r2SCAN predicts that AlCu11Y [No. 12] has a formation energy of -0.13 eV/atom.